Simulation summary

r2SCAN meta-GGA gives tetragonal Ca₂Rh₃IrSn₄ in P4̄m2, No. 115 a stiffness matrix element C11 of 135 GPa, a stiffness matrix element C12 of 84.5 GPa, a stiffness matrix element C13 of 99.9 GPa, a stiffness matrix element C33 of 147 GPa, a stiffness matrix element C44 of 22.4 GPa and a stiffness matrix element C66 of 40.8 GPa.